1. CaLa2Ni6Pt3 [R-3m]: DFT (r2SCAN) ωp 2.63 eV, root-mean-square Fermi velocity 2.89 ×10⁵ m/s, ρλ 22.1 ×10⁻¹⁶ Ω m², lowest free-carrier plasma energy 2.21 eV, largest principal value of ωp 2.82 eV, best-axis ρλ 20.2 ×10⁻¹⁶ Ω m²
2. CrTi2Te6 [C2/m]: r²SCAN+rVV10 ωp 2.53 eV, root-mean-square Fermi velocity 5.34 ×10⁵ m/s, ρλ 43.5 ×10⁻¹⁶ Ω m², lowest free-carrier plasma energy 1.76 eV, largest principal value of ωp 3.24 eV, best-axis ρλ 26.3 ×10⁻¹⁶ Ω m²
3. La3Pt2Cu4 [C2/m]: DFT (r2SCAN) ωp 3.84 eV, root-mean-square Fermi velocity 4.12 ×10⁵ m/s, ρλ 15.1 ×10⁻¹⁶ Ω m², lowest free-carrier plasma energy 3.40 eV, largest principal value of ωp 4.08 eV, best-axis ρλ 13.4 ×10⁻¹⁶ Ω m²
4. La3Pd2CuAl3 [P-62m]: DFT (r2SCAN) ωp 3.23 eV, root-mean-square Fermi velocity 4.02 ×10⁵ m/s, ρλ 19.9 ×10⁻¹⁶ Ω m², lowest free-carrier plasma energy 2.70 eV, largest principal value of ωp 4.09 eV, best-axis ρλ 12.9 ×10⁻¹⁶ Ω m²
5. V2CrPt8 [C2/m]: DFT (r2SCAN) ωp 2.25 eV, root-mean-square Fermi velocity 1.86 ×10⁵ m/s, ρλ 19.9 ×10⁻¹⁶ Ω m², lowest free-carrier plasma energy 1.81 eV, largest principal value of ωp 2.77 eV, best-axis ρλ 13.4 ×10⁻¹⁶ Ω m²
6. CeIrSi2 [Cmcm]: DFT (r2SCAN) ωp 2.69 eV, root-mean-square Fermi velocity 2.39 ×10⁵ m/s, ρλ 19.0 ×10⁻¹⁶ Ω m², lowest free-carrier plasma energy 1.54 eV, largest principal value of ωp 3.20 eV, best-axis ρλ 14.2 ×10⁻¹⁶ Ω m²
7. NbPd6Sn [P4/mmm]: DFT (r2SCAN) ωp 3.19 eV, root-mean-square Fermi velocity 3.44 ×10⁵ m/s, ρλ 19.1 ×10⁻¹⁶ Ω m², lowest free-carrier plasma energy 3.12 eV, largest principal value of ωp 3.31 eV, best-axis ρλ 18.1 ×10⁻¹⁶ Ω m²
8. Ti5Ta2Nb2 [P-1]: DFT (r2SCAN) ωp 2.62 eV, root-mean-square Fermi velocity 1.93 ×10⁵ m/s, ρλ 15.2 ×10⁻¹⁶ Ω m², lowest free-carrier plasma energy 2.41 eV, largest principal value of ωp 2.78 eV, best-axis ρλ 14.2 ×10⁻¹⁶ Ω m²
9. Sc10RuAl3 [P63/mmc]: DFT (r2SCAN) ωp 1.62 eV, root-mean-square Fermi velocity 1.81 ×10⁵ m/s, ρλ 37.3 ×10⁻¹⁶ Ω m², lowest free-carrier plasma energy 1.56 eV, largest principal value of ωp 1.65 eV, best-axis ρλ 35.8 ×10⁻¹⁶ Ω m²
10. Ti3Ru2Sn3 [P-62m]: DFT (r2SCAN) ωp 2.82 eV, root-mean-square Fermi velocity 3.87 ×10⁵ m/s, ρλ 26.2 ×10⁻¹⁶ Ω m², lowest free-carrier plasma energy 2.48 eV, largest principal value of ωp 2.97 eV, best-axis ρλ 23.6 ×10⁻¹⁶ Ω m²
11. Sc4Cu3Au [Pmmm]: DFT (r2SCAN) ωp 4.83 eV, root-mean-square Fermi velocity 5.02 ×10⁵ m/s, ρλ 11.1 ×10⁻¹⁶ Ω m², lowest free-carrier plasma energy 4.56 eV, largest principal value of ωp 5.23 eV, best-axis ρλ 9.31 ×10⁻¹⁶ Ω m²
12. WNi9Sb2 [P4/mmm]: DFT (r2SCAN) ωp 2.58 eV, root-mean-square Fermi velocity 1.95 ×10⁵ m/s, ρλ 16.7 ×10⁻¹⁶ Ω m², lowest free-carrier plasma energy 1.95 eV, largest principal value of ωp 2.84 eV, best-axis ρλ 14.4 ×10⁻¹⁶ Ω m²
13. HfTi4Bi4 [I4/m]: DFT (r2SCAN) ωp 2.32 eV, root-mean-square Fermi velocity 3.13 ×10⁵ m/s, ρλ 32.5 ×10⁻¹⁶ Ω m², lowest free-carrier plasma energy 1.34 eV, largest principal value of ωp 3.55 eV, best-axis ρλ 15.7 ×10⁻¹⁶ Ω m²
14. Au8Sn3Bi3 [C2/m]: DFT (r2SCAN) ωp 4.58 eV, root-mean-square Fermi velocity 7.03 ×10⁵ m/s, ρλ 17.8 ×10⁻¹⁶ Ω m², lowest free-carrier plasma energy 3.07 eV, largest principal value of ωp 5.34 eV, best-axis ρλ 14.2 ×10⁻¹⁶ Ω m²
15. Zr2MnZn3 [R-3m]: DFT (r2SCAN) ωp 2.15 eV, root-mean-square Fermi velocity 1.86 ×10⁵ m/s, ρλ 22.2 ×10⁻¹⁶ Ω m², lowest free-carrier plasma energy 1.91 eV, largest principal value of ωp 2.25 eV, best-axis ρλ 19.3 ×10⁻¹⁶ Ω m²
16. Rb5GaAs2 [R-3m]: r²SCAN+rVV10 ωp 2.20 eV, root-mean-square Fermi velocity 5.54 ×10⁵ m/s, ρλ 59.1 ×10⁻¹⁶ Ω m², lowest free-carrier plasma energy 2.17 eV, largest principal value of ωp 2.25 eV, best-axis ρλ 57.3 ×10⁻¹⁶ Ω m²
17. MgPd8Zn2 [C2/m]: DFT (r2SCAN) ωp 3.73 eV, root-mean-square Fermi velocity 4.12 ×10⁵ m/s, ρλ 17.4 ×10⁻¹⁶ Ω m², lowest free-carrier plasma energy 3.25 eV, largest principal value of ωp 4.40 eV, best-axis ρλ 13.9 ×10⁻¹⁶ Ω m²
18. Hf3CN2 [Immm]: DFT (r2SCAN) ωp 7.11 eV, root-mean-square Fermi velocity 9.72 ×10⁵ m/s, ρλ 9.80 ×10⁻¹⁶ Ω m², lowest free-carrier plasma energy 6.16 eV, largest principal value of ωp 7.92 eV, best-axis ρλ 8.36 ×10⁻¹⁶ Ω m²
19. Pd5ZnP [P4/mmm]: DFT (r2SCAN) ωp 4.69 eV, root-mean-square Fermi velocity 6.63 ×10⁵ m/s, ρλ 15.5 ×10⁻¹⁶ Ω m², lowest free-carrier plasma energy 4.43 eV, largest principal value of ωp 5.19 eV, best-axis ρλ 12.1 ×10⁻¹⁶ Ω m²
20. CaY3Pt8 [P3m1]: DFT (r2SCAN) ωp 2.91 eV, root-mean-square Fermi velocity 3.43 ×10⁵ m/s, ρλ 21.4 ×10⁻¹⁶ Ω m², lowest free-carrier plasma energy 2.83 eV, largest principal value of ωp 3.07 eV, best-axis ρλ 19.4 ×10⁻¹⁶ Ω m²
21. La2BiAs [P63/mmc]: r²SCAN+rVV10 ωp 1.26 eV, root-mean-square Fermi velocity 4.09 ×10⁵ m/s, ρλ 130 ×10⁻¹⁶ Ω m², lowest free-carrier plasma energy 1.06 eV, largest principal value of ωp 1.35 eV, best-axis ρλ 116 ×10⁻¹⁶ Ω m²
22. ScMg3Au12 [P4/mmm]: DFT (r2SCAN) ωp 6.06 eV, root-mean-square Fermi velocity 8.44 ×10⁵ m/s, ρλ 12.0 ×10⁻¹⁶ Ω m², lowest free-carrier plasma energy 4.91 eV, largest principal value of ωp 6.56 eV, best-axis ρλ 10.7 ×10⁻¹⁶ Ω m²
23. Pd2In [Pnma]: DFT (r2SCAN) ωp 5.16 eV, root-mean-square Fermi velocity 6.44 ×10⁵ m/s, ρλ 13.3 ×10⁻¹⁶ Ω m², lowest free-carrier plasma energy 3.58 eV, largest principal value of ωp 6.31 eV, best-axis ρλ 10.4 ×10⁻¹⁶ Ω m²
24. Ca2Pt4InSi3 [P-4m2]: DFT (r2SCAN) ωp 4.52 eV, root-mean-square Fermi velocity 5.73 ×10⁵ m/s, ρλ 14.2 ×10⁻¹⁶ Ω m², lowest free-carrier plasma energy 2.53 eV, largest principal value of ωp 5.24 eV, best-axis ρλ 10.5 ×10⁻¹⁶ Ω m²